First-principles data

orthorhombic MgNaRbP₂O₇ (Pna2₁); r²SCAN; electron effective mass 0.55 electron masses
tetragonal ZrAg₄Se₄ (I-42m); r2SCAN+rVV10; electron effective mass 0.35 electron masses
rhombohedral NpEr₃K₃S₈ (R-3m); r2SCAN+rVV10; electron effective mass 4.30 electron masses
monoclinic C₇H₈FNO₂S (P2₁/c); r2SCAN+rVV10; electron effective mass 2.20 electron masses